DFT results

| Formula | Space group | System | Method | Remark | Calculated bandgap energy [eV] |
|---|---|---|---|---|---|
| NiNbTa(010) surface | Fddd, #70 | 4.2 Å film | HSE06 | - | 0.00 |
| GaIn4Te5(010) surface | Immm, #71 | 12.3 Å film | r2SCAN | - | 0.00 |
| Ga3Al2As4Sb | Cm | (010) surface, 6.1 Å film | HSE12s | - | 0.75 |
| β-bismuth ferrite(100) surface | Pnma, #62 | 8.3 Å film | r2SCAN+rVV10 | not the ground state | 0.55 |
| YSeF | P63/mmc | (11-20) surface, 3.9 Å film | r2SCAN+SOC | - | 1.88 |
| Al4YMg(10-10) surface | P-3m1, #164 | 4.8 Å film | r2SCAN+rVV10+SOC | - | 0.00 |
| Cd4S3Te(11-20) surface | R3m, #160 | 8.5 Å film | HSE06 | - | 2.21 |
| Co2AsTe2 | P63/mmc | - | HSE03 | - | 0.00 |